DFT results

Crystal  Method  Remark  Computed optical band gap Eg from the Tauc plot [eV]
amorphous Ge41As28Se16Te15  r2SCAN with HSE06's shift  a learned potential made the glass; this method failed a lab check: Tauc gap, between like materials  0.460